| compound | space group | case | theory | remark | transition level ε(−/3−) measured from the VBM [eV] | transition level ε(−/3−) measured down from the CBM [eV] |
|---|---|---|---|---|---|---|
| cristobalite-like GeSe<sub>2</sub> | I-42d | point defect B<sub>i</sub> | r2SCAN+rVV10 with HSE06 band edges | a lower state may be missing | 2.00 | 0.37 |